Simulation summary

| formula | space group | method | V/N [A^3/atom] |
|---|---|---|---|
| Cs₅AsSe₄ | P2₁, monoclinic | HSE06+D3 | 38.4 |